Computed values

[MS2] MgZrPdAl (F-43m), on the lattice of MgZrPdZn: density of electronic states g(E) within roughly 0.2 eV on either side of the Fermi level = 0.424 states/eV per atom, mean Fermi speed = 5.236 10⁵ m/s
[GGA-PBEsol] rock-salt SnAs (Fm-3m), at 1 GPa: K0 = 79 GPa